optB88-vdW//rev-vdW-DF2 run on dissociation of adsorbed MoCl into adsorbed Mo and Cl on Mo(321) (remark: the same calculation in rev-vdW-DF2 missed its lab check) finished: activation barrier from the adsorbed reactant = 0.22 eV